(10-10) hexagonal Zr3PtCu2Al3 surface in #189, thickness t = 22.7 Å
functional: r2SCAN+SOC
remark: doubtful: it includes the strain energy of another functional's geometry
surface energy: 2.21 J/m2

(10-10) hexagonal CoGa2Al6 surface in #189, thickness t = 11.8 Å
functional: PBEsol
surface energy: 1.07 J/m2

YTlSSe in P63mc, (11-20) surface, 4.0 Å film
functional: SevenNet-0 (machine-learned potential)
surface energy: 0.40 J/m2

(100) tetragonal FeTi2Si2 surface in #127, thickness t = 12.0 Å
functional: rev-vdW-DF2
remark: doubtful: it includes the strain energy of another functional's geometry
surface energy: 2.59 J/m2